{"formula": "4H-SiC", "sg": "P63mc", "case": "Bi substituting for Si (site 2 of 2), 1 in 16", "xc": "SevenNet-l3i5 (machine-learned potential)", "energy of substitution [eV]": 5.63}
{"formula": "InAlO₃", "sg": "R3c, No. 161", "case": "Ge substituting for Al, site fraction 1/8", "xc": "DFT (PBE)", "energy of substitution [eV]": 4.96}
{"formula": "Ta₃Mo₂C₅", "sg": "C2/m, No. 12", "case": "Zr substituting for Ta (site 1 of 2), site fraction 1/9", "xc": "DFT (PBE)", "remark": "doubtful: it includes the strain energy of another functional's geometry", "energy of substitution [eV]": -0.78}
{"formula": "WMoSeTe3", "sg": "P3m1", "case": "Nb substituting for W, 1 in 4", "xc": "PET-OMat-S (machine-learned potential)", "remark": "doubtful: it includes the strain energy of another functional's geometry", "energy of substitution [eV]": -1.07}